Simulation summary

transition-state theory on RPBE//r²SCAN+rVV10 run on amorphous SiO2 with 4.1 × 10¹⁴ F atoms/cm², etch step (*O)SiF3 + H2O(g) → *OH + SiF3(OH)(g) (H2O breaking the last Si-O back bond; once the site has reacted with 2 HF), at the Si atom initially coordinated to three F at 1.56, 1.57 and 1.57 Å and one O at 1.60 Å, breaking the 1.60 Å bond, 1.45 nm² supercell (remark: r2SCAN+rVV10 missed its lab check on barriers; one patch of a glass that a learned potential made; one site of one small amorphous model; the surface is metastable, as it has a lower form) finished: log10 of the rate of crossing the barrier in s⁻¹ (from the gas at 1 Torr, per free site, 25 °C) = -18.3, log10 of the rate of crossing the barrier in s⁻¹ (from the gas at 1 Torr, per free site, 250 °C) = -9.7, log10 of the rate of crossing the barrier in s⁻¹ (from the gas at 1 Torr, per free site, 600 °C) = -5.1, log10 of the rate constant of crossing the barrier in s⁻¹ (from the adsorbed state, 25 °C) = -13.3, log10 of the rate constant of crossing the barrier in s⁻¹ (from the adsorbed state, 250 °C) = -2.7, log10 of the rate constant of crossing the barrier in s⁻¹ (from the adsorbed state, 600 °C) = 2.9